Simulation summary

DFT (PBEsol) run on Cl4CuLi3 (space group I-42m) finished: V/N = 20 Å³ per atom
r2SCAN+D3(BJ) run on Nb3Se8Ta (space group R3m) finished: V/N = 22 Å³ per atom
DFT (PBEsol) run on AuCdCs2I (space group P4/nmm), under an applied pressure of 2 GPa (remark: without LO-TO splitting) finished: maximum zone-center phonon frequency (no LO-TO splitting) = 127 cm^-1
revTPSS run on Cr3Rb3S4Se2 (space group P1) finished: computed bandgap energy = 1.3 eV
DFT (PBEsol) run on Sc4C2SbTe (space group P-6m2) finished: incompressibility = 107 GPa
r2SCAN+D3(BJ) run on CuS2Y (space group P2/m) finished: average electron effective mass = 0.44 m₀
BLYP run on NaMoTl2F6 (space group Fm-3m), +2% biaxial strain in the (111) plane finished: largest on-site spin moment = 2.476 μB
PBE0 run on I4MgV (space group R-3m), +3.6% [11-20] uniaxial strain finished: magnetization M = 0.5 μB/atom